{"compound": "glassy GeSe", "system": "reaction Ge-Se + HCl → Ge-Cl + H-Se of one molecule with one Ge-Se bond, for one representative 2.4 Å Ge–Se bond, attacked Ge coordinated by 4 Se, leaving Se by 2 Ge, Ge–Se–Ge angle 98°", "method": "transition-state theory on r2SCAN+rVV10", "remark": "not checked against measurements; a learned potential made the glass; the highest of 2 saddles; rough, as the saddle's unstable mode wasn't resolved; a higher saddle may lie on the way; no tunnelling or back reaction", "common logarithm of the preexponential factor A in s⁻¹ (T = 25 °C, zero-point contribution included)": 12.6, "log10(k/s⁻¹) at 400 °C, with the molecule already next to the bond": 6.8, "lg r at 400 °C (reaction frequency r per bond in s⁻¹, gas uptake equilibrated at 1 bar)": -1.8, "common logarithm of the preexponential factor A in s⁻¹ (T = 400 °C, zero-point contribution included)": 12.6, "log10(k/s⁻¹) at 900 °C, with the molecule already next to the bond": 9.3, "lg r at 900 °C (reaction frequency r per bond in s⁻¹, gas uptake equilibrated at 1 bar)": 1.4}